DFT results

Task: estimate the r2SCAN result for trigonal Zr3AuCN in No. 164.
Answer: volume 15 Å³ per atom

Task: estimate the r2SCAN+U result for RbPuIrO6 in C2/m.
Answer: volume 17 Å³ per atom

Q: What does r2SCAN+rVV10 give for monoclinic K3La2PrS6 in No. 12?
A: The volume is 28 Å³ per atom.

Task: estimate the r2SCAN result for monoclinic CdRhF5 in No. 15.
Answer: volume 14 Å³ per atom

Task: estimate the r2SCAN result for monoclinic Ca8Pt2Bi in No. 12.
Answer: volume 31 Å³ per atom

Q: What does r2SCAN+rVV10 give for orthorhombic Na3OsCl8 in No. 21?
A: The volume is 26 Å³ per atom.

Q: What does r2SCAN+rVV10 give for orthorhombic K2PdSe2 in No. 71?
A: The volume is 26 Å³ per atom.

Task: estimate the r2SCAN result for V5Co in Cmmm.
Answer: volume 13 Å³ per atom